β-Si3N4 [P63/m], Au on Si's site / DFT (r2SCAN) / shortest Au–N bond length, q = -2 2.03 Å / Au displacement from the ideal lattice site, charge state -2 0.32 Å / shortest Au–N bond length, q = -3 2.03 Å / Au displacement from the ideal lattice site, charge state -3 0.63 Å
sinoite (disilicon dinitride oxide), Au dopant on a Si site / hybrid DFT (HSE06) / shortest Au–N bond length, q = -2 1.99 Å / Au displacement from the ideal lattice site, charge state -2 0.61 Å / shortest Au–O bond length, q = -3 2.00 Å / Au displacement from the ideal lattice site, charge state -3 0.87 Å / shortest Au–Si bond length, q = -5 2.22 Å / Au displacement from the ideal lattice site, charge state -5 1.04 Å